crystal, symmetry, theory, theoretical band gap [eV]
tetragonal Fe₂PdAlC, "P4/mmm, tetragonal", LDA, 0.00